DFT results

With r²SCAN, we obtain for platinum silver carbide (PtAgC) [P-3m1, trigonal] an atomic volume of 12.8 Å³/atom. With r²SCAN, we obtain for the (101) surface of vanadium molybdenum germanide (V₈MoGe) [P2/m, monoclinic] a surface energy per unit area of 2.54 J m⁻². With r2SCAN+rVV10, we obtain for SnSb₂O₇ [P2₁/c, monoclinic] a mass density of 6.79 g cm⁻³, a decomposition energy (negative if stable) of 47 meV/atom and an energy of cohesion of 4.48 eV atom⁻¹. Calculations on SrMg3In [Pmma] with r²SCAN yield an enthalpy of formation of -0.25 eV atom⁻¹. Calculations on calcium lutetium silver telluride (CaLuAgTe₃) [Pnma, orthorhombic] with r2SCAN+rVV10 yield an enthalpy of formation of -1.30 eV atom⁻¹. With r2SCAN+rVV10, we obtain for Ga2SbAs [I-42d] an enthalpy of formation of -0.31 eV atom⁻¹. With r2SCAN+rVV10, we obtain for Ag3RhHfO5 [P-1] (remark: the magnetic order is undecided) a largest atom-resolved magnetic moment of 0.21 Bohr magnetons, a volume magnetization μ0M of 0.03 T, a spin polarization ratio at the Fermi energy (absolute value) of 70 % and an E(lowest non-FM order) − E(FM) of 2 meV per magnetic atom. Calculations on scandium iridium sulfide (ScIrS₃) [P2₁/m, monoclinic] with r2SCAN+rVV10 yield a calculated Eg of 1.17 eV. With r²SCAN, we obtain for β-molybdenum monoboride an enthalpy of formation of -0.51 eV atom⁻¹. Measurements on MoB (phase not stated) find a formation enthalpy of -21 kcal/mol (298 K). Calculations on CuGeO₃ (copper germanate) [Pnma, orthorhombic] with r2SCAN+U+rVV10 yield a G-modulus of 52 GPa and an E-modulus of 136 GPa. Calculations on cesium iron phosphide (CsFe₂P₄) [I4/mmm, tetragonal] with r²SCAN yield a bulk elastic modulus of 65 GPa. With r2SCAN+U, we obtain for BeMn₂TeF₄ [P-4, tetragonal] an enthalpy of formation of -2.46 eV atom⁻¹. With r²SCAN, we obtain for La2PdIrO6 [Pbca] a total magnetic moment per atom of 0.00 Bohr magnetons per atom. Calculations on tantalum molybdenum chromium carbide (TaMoCrC) [P4mm, tetragonal] with r²SCAN yield an atomic volume of 13.0 Å³/atom. Calculations on scandium titanium nitride (ScTi₂N) [Cmmm, orthorhombic] with r2SCAN+DMFT at 600 K with a fixed double counting, paramagnetic yield a band gap of the paramagnetic state from DMFT of 0.0 eV, a ratio of the DMFT effective mass to the band mass of 1.13, a Sommerfeld coefficient γ per formula unit from DMFT of 9.4 mJ/(mol K²), a largest DMFT instantaneous on-site magnetic moment (z component) of 1.56 Bohr magnetons and a largest screened local moment along one axis from paramagnetic DMFT of 0.12 Bohr magnetons. With r2SCAN+rVV10, we obtain for RbLiMnTe2 [I-4m2] a bulk elastic modulus of 23 GPa.